Simulation summary

Calculations on a Cl atom (bonded to 3 Ru of the surface; one of 2 alike) of reacted WCl5 (split into Cl3W (on Ru) and 2 × Cl (on Ru)) on adsorbate-free Ru(0001) (adsorption density 0.99 nm⁻²) with r2SCAN on r2SCAN+rVV10 geometries (remark: other products may be lower) yield a Bader effective charge of chlorine in the ground state of -0.44 e, a q_Bader(Cl) with the core hole (hole charge included) of -0.02 e, a Bader electron gain ΔN of the adsorbate in response to core ionization (overestimates the transferred charge) of 0.66 and a CLS_max − CLS_min for Cl 2p3/2 over like atoms (initial state) of 0.25 eV.
Calculations on an ordered monolayer of the carboxylic acid C11H5F17O2 (R-COOH → RCOO* + ½ H2, R = 1H,1H,2H,2H-perfluorodecyl) on bare Mo(110) (3.58 molecules per nm², 1 per cell) with rev-vdW-DF2 (remark: this kind of calculation missed its lab check; such tilts were far too large; a carboxylate has bent over, and binds through its carbon too) yield a θ_tilt of the chains (vs surface normal) of 25 °.
Calculations on Mo at an Zr site in a-Cu50Zr50 (avg. over sites) with r2SCAN (remark: a learned potential made the glass) yield an atoms-in-molecules (AIM) charge on Mo of -0.57 e, a VB(Mo) of 21.4 Å^3, an atomic magnetic moment of Mo of 0.0 μ_B and a minimum interatomic distance to Mo of 2.75 Å.
Calculations on Y2Ni2Ga (Immm) (r2SCAN-relaxed structure, a < b < c) with LAK + Boltzmann transport with a constant mean free path (remark: not checked against measurements) yield a [ρ(B) − ρ(0)]/ρ(0) (orbital, B ⊥ J, mean of three axes, Bλ = 100 T nm) of 1.5 %, a [ρ(B) − ρ(0)]/ρ(0) (orbital, B ⊥ J, mean of three axes, Bλ = 1000 T nm) of 34 %, an orbital contribution to the longitudinal magnetoresistance at Bλ = 100 T nm, averaged over x, y and z of 0.93 % and an orbital contribution to the longitudinal magnetoresistance at Bλ = 1000 T nm, averaged over x, y and z of 18 %.
Calculations on the gas-phase reaction GaCl3(NHMe2) → GaCl3 + HNMe2 with PBE0-D3(BJ) (remark: this method missed its lab check) yield a reaction enthalpy for bond cleavage at 298 K of 154.3 kJ mol⁻¹ and an entropy of reaction at 298 K and 1 bar of 164 J/(mol K).
With PBEsol, we obtain for the hop of a host Si atom into an adjacent Si vacancy in PtSi (Pnma) (2.86 Å hop along (-0.36, -0.5, -0.17) in fractional coordinates) (remark: not checked against measurements; the crystal distorts easily, so it may depend on the cell) an activation barrier for the jump of 1.08 eV.
With r2SCAN, we obtain for an O atom (bonded to 4 In; 2.74 Å from the defect) at an O vacancy holding two H (charge +2; as one H on metal and a hydroxyl; the missing O was bonded to 4 In; nearest metals In at 2.1 Å, In at 2.2 Å, In at 2.3 Å, In at 2.7 Å and In at 3.6 Å) in amorphous phase of In-Ga-Zn-O with 4:1:1 cation stoichiometry (remark: not checked against measurements; a learned potential made the glass; includes a lasting rearrangement of the glass; without the cell's charged background, about 0.2 eV higher per unit of positive charge; with the core hole its sign may differ) an initial-state ΔBE(O 1s) vs. the O mean in the defect-free film of 0.66 eV and a defect-induced initial-state shift in the O 1s binding energy of the same atom of -0.05 eV.
Calculations on O on P's site in zinc-blende InP (F-43m) (charge 0, spin 1/2, about Td symmetry, nucleus: P with 4 In at 2.56 Å, 7.23 Å from the atom with the most spin, mean of 12 alike, the higher in isotropic coupling's size of 2 such) with DD-PBE0 on HSE06 geometries yield a Voronoi spin population of the atom of 0.001 electrons.
With rev-vdW-DF2 with spin-orbit coupling, we obtain for AbA/BcB/CaC/AbA/BcB/CaC/AbA-stacked 7-layer MoSe2 (stacking notation starts at the bottom, capitals mark anions) (remark: not checked against measurements) a proportion of the valence-band-edge state localised in layer 6 from the bottom of 50 %, a proportion of the valence-band-edge state localised in layer 7 from the bottom of 20 %, an E_CBM(0.56 Γ→K) − E_vac (top side) of -4.559 eV, a layer 1 character of the conduction-band minimum (bottom layer = 1) of 26 %, a layer 2 character of the conduction-band minimum (bottom layer = 1) of 39 % and a layer 3 character of the conduction-band minimum (bottom layer = 1) of 24 %.
Calculations on Mg-doped wurtzite ZnO with Mg on 4.17% of cation sites (fully relaxed, single Zn46Mg2O48 SQS) with HSE06 (remark: not checked against measurements) yield a √(C33^D/ρ) of 6.50 km/s.
Calculations on 4H-SiC (P63mc) at a substitutional As doping level of 3.8×10²⁰/cm³ (0.781% of C lattice sites) (ordered array of neutral impurities on hexagonal (h) sites, 4 nearest-neighbor Si, pure host's r2SCAN lattice, local symmetry 3m, spin-orbit coupling neglected) with TASK on r2SCAN geometries (remark: not checked against measurements; another form is close in energy, and other methods may prefer it) yield a number of conduction electrons per impurity atom of 1.
Calculations on the CoSi(100) slab with one Br atom substituted at the Si site 0.6 Å below its Co/Si-terminated surface (off-site relaxation of Br) with rev-vdW-DF2 (remark: this method missed its lab check on pure metals; the clean slab may be magnetic) yield a substitution energy of Br for Si (Br referenced to gas-phase HBr minus ½ H2, Si to solid Si) of 0.84 eV.